First-principles data

At the HSE06 hybrid DFT level, interstitial hafnium in zinc-blende SiGe (F-43m, no. 216) (ordered alloy, lowest-energy configuration along the migration path) (remark: not checked against measurements) shows an isotropic principal value of the elastic dipole (positive if it expands the crystal) (charge +1, Fermi level at the valence band top) of 8.9 eV.
According to CCSD(T)//PBE0-D3(BJ), the gas-phase reaction TiCp(NMe2)3 + NH3 → TiCp(NH2)(NMe2)2 + HNMe2 (remark: not checked against measurements) has a reaction enthalpy at 298 K of 6.9 kJ/mol.
At the PBE0-D3(BJ) on r2SCAN+rVV10 geometries level, the reaction Si-C + HF → Si-F + H-C of one molecule with one Si-C bond in amorphous Si40C44H60 (SiC:H, [H] = 42 at.%) (for one 1.9 Å bond chosen for a low-energy transition state, attacked Si bonded to 4 C, leaving C bonded to 4 Si at 84°, 104° and 136° to that bond) (remark: the glass is a bond-switching model) shows a computed gap of the cell at Γ (before the molecule comes) of 4.57 eV, a computed gap of the cell at Γ (with the molecule beside it, before it reacts) of 4.57 eV, a computed gap of the cell at Γ (at the transition state) of 4.52 eV and a computed gap of the cell at Γ (in the product) of 4.60 eV.
At the rev-vdW-DF2 level, the reaction Ru(EtCp)* → Ru(cyclo[C(CHCH3)CHCHCHCH])* + H* on Al-terminated RuAl(100) (remark: this method puts whole depositions too far uphill) shows a reaction energy (each species adsorbed separately) of 0.64 eV.
According to rev-vdW-DF2, I/Ni(111) adlayer system with atomic I (slab area 0.85 × 10⁻¹⁴ cm² per cell) has a work function (1.2 per nm²) of 5.00 eV, a mean Bader charge per adsorbate (1.2 per nm²) of -0.14 e, a work function (2.4 per nm²) of 4.78 eV, a mean Bader charge per adsorbate (2.4 per nm²) of -0.16 e, a work function (3.5 per nm²) of 4.64 eV and a mean Bader charge per adsorbate (3.5 per nm²) of -0.17 e.
According to transition-state theory on optB88-vdW//r2SCAN+rVV10, the reaction O-H* + SiH2(NEt2)2 → O-SiH(NEt2)2* + H2 (SiH2(NEt2)2 = bis(diethylamino)silane) on SiOCH, modeled as methylated amorphous SiO2 with 2.8 Si-CH3 and 1.4 OH per nm² (surface cell area 1.45 nm², p = 10 Pa) (remark: r2SCAN+rVV10 missed its lab check on sticking probabilities; one patch of a glass that a learned potential made; the slab may have a lower form; with estimated vibrations) has a log10 of the net rate per site in s⁻¹, ignoring competing reactions (150 °C) of -7.0, a log10 of the net rate per site in s⁻¹, ignoring competing reactions (250 °C) of -6.3, a log10 of the net rate per site in s⁻¹, ignoring competing reactions (350 °C) of -5.8 and a log10 of the net rate per site in s⁻¹, ignoring competing reactions (450 °C) of -5.5.
At the r2SCAN+rVV10//rev-vdW-DF2 level, atomic H adsorbed on Si-terminated C54-TiSi2(111) precovered with 17.6 Ti per nm² (slab area 1.36 × 10⁻¹⁴ cm² per cell) (remark: the same calculation in rev-vdW-DF2 missed its lab check on clean surfaces; the program warned about an electronic state) shows a formation energy (against H2(g)) of -0.99 eV and a change in adsorption energy from the clean surface (positive if weaker) of -0.68 eV.
According to LC-ωPBE-D3(BJ)/SMD//B3LYP-D4, the aqueous cleavage of the Si-Si bond of SiF-Si under the dimer of a nine-atom cage cut from Si(100) and capped with H (a cluster model of silicon) by HF2⁻ (3 further explicit waters, etchant at 1 mol/L, associative path) (remark: this method missed its lab check; rough, as its top isn't a saddle; B3LYP-D4 and ωB97M-V disagree, so the saddle may be misplaced) has a Gibbs energy barrier at 25 °C (largest rise from the reactants or any minimum reached first) of 101.9 kJ/mol and a log10 of the Eyring rate per bond in s⁻¹ (25 °C, 1 mol/L of etchant) of -5.1.
At the r2SCAN meta-GGA level, AlN (wurtzite), Zn content 16.7% and Ta content 8.33% of cation sites (zero pressure, one Al36Zn8Ta4N48 SQS, single-domain state) (remark: the same calculation in r2SCAN+rVV10 missed its lab check) shows a piezoelectric constant d33 of 6.2 pm/V, a piezoelectric constant d31 of -2.4 pm/V, a piezoelectric constant d15 of -2.5 pm/V and a piezoelectric constant d33,f of a clamped film (along c) of 4.60 pm/V.
At the r2SCAN+rVV10 level, O3 adsorbate on the clean (111) surface of copper (associative (non-dissociative) adsorption at 1.14 nm⁻²) (remark: at best metastable, as a reacted form is lower in r2SCAN+rVV10) shows a deformation energy of the surface of 0.22 eV, a deformation energy of the adsorbate of 1.21 eV, an interaction energy of the deformed adsorbate and surface of -4.36 eV, a nonlocal dispersion term of the adsorption energy of -0.24 eV, a zero-point energy change on adsorption of 0.01 eV and a highest harmonic wavenumber of the adsorbate of 799 cm-1.
At the ωB97M-V//ωB97X-D3(BJ) level, the gas-phase protolysis SiH(CH3)3 + HCOOH → Si(CH3)3(OCHO) + H2 shows a Eckart tunneling factor at the highest transition state (100 °C) of 1.5, a Eckart tunneling factor at the highest transition state (200 °C) of 1.3, a Eckart tunneling factor at the highest transition state (300 °C) of 1.2 and a Eckart tunneling factor at the highest transition state (400 °C) of 1.1.
At the ωB97M-V//ωB97X-D3(BJ) level, the gas-phase DEA reaction SeO2Cl + e⁻ → SeOCl + O⁻ (remark: not checked against measurements) shows a thermochemical threshold energy at 0 K of 0.82 eV.
At the HSE06 on r2SCAN geometries level, bulk GaAs (F-43m) in which 3.12% of the gallium sites are occupied by magnesium (impurity density 6.9×10²⁰ cm⁻³) (periodic dopants in charge state q = 0, undoped lattice parameters from r2SCAN, w/o SOC) (remark: not checked against measurements) shows a shift of the valence band edge on doping (aligned at the host's cores) of 0.073 eV, a spectral weight kept by the valence band edge of 98 %, a share of the valence band edge on Mg of 0.4 %, a shift of the conduction band edge on doping (aligned at the host's cores) of 0.069 eV, a spectral weight kept by the conduction band edge of 93 % and a share of the conduction band edge on Mg of 0.1 %.
At the r2SCAN-D4//ωB97X-D3(BJ) level, the gas-phase dissociative ionization e⁻ + SiMeI → SiI⁺ + CH3 + 2 e⁻ (remark: not checked against measurements) shows a thermochemical threshold energy at 0 K of 10.12 eV.
At the RPBE ΔSCF on r2SCAN+rVV10 geometries level, a surface Rh atom (bonded to 9 Rh, and to N of the adsorbate; 0.1 Å above the adsorbate-free surface's top heavy atom) beside intact adsorbed NH3 on uncovered (111) face of rhodium (areal coverage of 1.01 per square nanometer) shows a core-level Rh 3d5/2 binding energy (from the Fermi level, calibrated to one measured line) of 307.14 eV and a core-level Rh 3d5/2 binding-energy shift (relative to the substrate's own line) of -0.08 eV.
According to PBEsol on r2SCAN geometries, Ru interstitial in a-Ga2O3 (+2 charge state, Fermi level at the middle of the gap, averaged over supercells using the most stable site in each) (remark: not checked against measurements; a learned potential made the glass; charge or spin leaves the guest in some cells; an electronic state is unsure) has a solution energy (against bulk Ru) of 0.68 eV and a solution energy (against a free Ru atom) of -7.09 eV.
At the optB88-vdW//rev-vdW-DF2 level, Si2H6 adsorbed on the Ir(111) surface with 1.9 preadsorbed acetylacetonate ligands per nm² (1.61 nm² cell, acac: acetylacetonate) (remark: the same calculation in rev-vdW-DF2 missed its lab check on clean surfaces; an adsorbed state may be short-lived; only a state on top of the layer, and a chemisorbed one may have been missed; it may split as it lands) shows an adsorption energy (negative if bound) of -0.36 eV.
According to optB88-vdW//rev-vdW-DF2, adsorbed SiH on Ni/Si-terminated NiSi(111) (remark: the same calculation in rev-vdW-DF2 missed its lab check) has a formation energy (against SiH4(g) and H2(g)) of -0.86 eV.
At the rev-vdW-DF2//r2SCAN+rVV10 level, atomically adsorbed chlorine on bare α-Al2O3(0001) (surface concentration 0.73E14 cm-2) (remark: not checked against measurements; the gap nearly closes, so it's sensitive to the cell and method) shows an adsorption energy (negative if bound) of -1.99 eV and an adsorption energy (against half a free Cl2 molecule) of -0.57 eV.
At the HSE06 (partly with r2SCAN force constants) + T-matrix and Boltzmann transport level, interstitial silver in diamond cubic Si (Fd-3m, no. 227) (charge state +1, free-carrier scattering neglected, defect concentration 1 × 10²⁰ cm⁻³) (remark: the same calculation in r2SCAN missed its lab check on dopants that give free carriers) shows a reduction of the lattice thermal conductivity at 300 K of 62 % and an added thermal resistivity at 300 K of 9.3 m K/kW.
At the HSE06 on r2SCAN geometries level, an In atom (bonded to 5 O; 3.89 Å from the defect) at an O vacancy (charge +2; the missing O was bonded to 1 In, 1 Ga and 2 Zn; nearest metals Zn at 1.9 Å, Ga at 2.0 Å, In at 2.0 Å, Zn at 2.7 Å and Zn at 3.7 Å) in amorphous In-Ga-Zn oxide (In:Ga:Zn = 2:1:1) (remark: such values missed their lab check, which had only other elements; a learned potential made the glass; includes a lasting rearrangement of the glass) shows a quadrupole coupling C_Q of ¹¹⁵In of -285 MHz.
At the r2SCAN ΔSCF on r2SCAN+rVV10 geometries level, a C atom (in C5MoO5; bonded to O and Mo, and to Co of the surface) of reacted Mo(CO)6 (split into C5MoO5 (on Co) and CO (on Co)) on uncovered (0001) face of cobalt (areal coverage of 1.19 per square nanometer) (remark: its lab check passed, but had no case like this; other products may be lower) shows a core-level C 1s binding energy (from the Fermi level, calibrated to one measured line) of 285.62 eV.
At the r2SCAN+rVV10 level, the reaction Ta-O + NH3 → Ta-NH2 + H-O of one molecule with one Ta-O bond in amorphous Ta2O5 (at one 2.04 Å bond picked for a low transition state, with the attacked Ta bonded to 6 O, and the leaving O to 2 Ta at an angle of 110° to the bond) (remark: a learned potential made the glass; the attacked bond doesn't fully break) shows a computed gap of the cell at Γ (at the transition state) of 3.05 eV and a computed gap of the cell at Γ (in the product) of 3.56 eV.
At the r2SCAN with semicore states level, an O atom (bonded to 1 In, 1 Ga and 1 Zn at 1.82 to 2.03 Å) in amorphous In-Ga-Zn-O (In:Ga:Zn = 4:2:3) (defect-free quenched configuration #4) (remark: such values missed their lab check; a learned potential made the glass) shows a quadrupole coupling C_Q of ¹⁷O of 4.44 MHz.